First-principles data

## orthorhombic CuLa2Pd2 in Immm, no. 71, neutral vacancy on the copper sublattice, 40-atom supercell
HISS results
D(E) averaged from about 0.4 eV below to about 0.4 eV above E_F: 0.577 states/eV per atom

## SbBO3 in P-1, sheet, 4 layers
rVV10 results
ionization potential (IP): 5.86 eV

## Sn3SeTe2 in P-3m1, As substituting for Se, 1 in 4
DFT-PBEsol results
remark: doubtful
ΔE_sub: 0.80 eV

## NiAu2Sn4 in C2/m, (001) surface, 11.5 Å film
r2SCAN+rVV10 results
D(E) averaged from about 0.2 eV below to about 0.2 eV above E_F: 0.395 states/eV per atom

## tetragonal AuCuGe2Sr in I-4m2, no. 119, (1 0 0) facet, thickness t = 4.3 Å
r2SCAN+SOC results
specific surface energy: 0.89 J/m^2

## tetragonal AlMn2Zn in P4/mmm, no. 123
PET-OMat-S (machine-learned potential) results
B_0: 107 GPa

## V2O5 in Cc, neutral O vacancy (site 4 of 5), 28-atom cell, V-rich
SCAN+rVV10 results
remark: doubtful: it includes the strain energy of another functional's geometry
defect formation enthalpy ΔH_f: -0.13 eV

## Fe2CoPd3 in P4/mmm, (101) surface, 10.3 Å film
DFT (r2SCAN) results
spin polarization around the Fermi energy: -65.28 %
largest on-site spin moment: 3.361 μB